crystal & space group & functional & net magnetic moment μ [Bohr magnetons per atom] \\
\hline
FePt4 & I4/m & DFT-r2SCAN & 0.96 \\
Mn2FeAl3 & P4/mmm & DFT (LDA) & 0.71 \\